Calculated properties

## ruthenium (space group P6₃/mmc), cleavage along a (0001) plane doped with Ga at Ru sites, Ga areal density 3.95 nm⁻², i.e. 1 per 4 in-plane primitive cells, uncharged cell, interlayer spacing 2.13 Å at the cut
PBEsol on rescaled r²SCAN geometries results
remark: not checked against measurements; may be of another magnetic state
rigid ΔW_sep per Ga atom (doped minus pure crystal): -1.40 eV
maximum traction under rigid separation (estimated at the r2SCAN peak-traction opening): 36.8 GPa
relative change in maximum cleavage stress with respect to the pristine crystal, estimated at the separation where the r²SCAN traction peaks: -12.7 %